Simulation summary

rhombohedral HgSrO2 (R-3m, No. 166), neutral vacancy on the Hg sublattice, 28-atom cell, from the pure elements; PBEsol; formation energy: 4.05 eV
cubic Al4CuNi3 (Im-3m, No. 229), neutral O interstitial, 32-atom cell, from the pure elements; PBEsol; formation energy: -0.75 eV
monoclinic CaSb3 (C2/m, No. 12), neutral Sb self-interstitial, 32-atom cell, Sb-rich; r2SCAN+rVV10+SOC (remark: doubtful: it includes the strain energy of another functional's geometry); formation energy: 1.46 eV
cubic GaCo2Hf (Fm-3m, No. 225), neutral Co antisite on the Ga site, 32-atom cell, from the pure elements; HSE06 (remark: doubtful: it includes the strain energy of another functional's geometry); formation energy: 0.06 eV
CaPd4Al6 (P-6m2), neutral Pd-on-Al antisite (12-fold site), 33-atom cell, from the pure elements; r²SCAN; formation energy: 0.48 eV
ScCo2NiC (P4/mmm), neutral Co-on-Sc antisite, 30-atom cell, from the pure elements; SOGGA (remark: doubtful: it includes the strain energy of another functional's geometry); formation energy: 3.01 eV
In4NAs2Sb (R3m), neutral In vacancy (next to 1 As and 3 Sb), 32-atom cell, from the pure elements; r²SCAN; formation energy: 1.48 eV
Nb2WMoSe8 (P-6m2), neutral W-on-Nb antisite, 36-atom cell, from the pure elements; rev-vdW-DF2 (remark: doubtful: it includes the strain energy of another functional's geometry); formation energy: 0.89 eV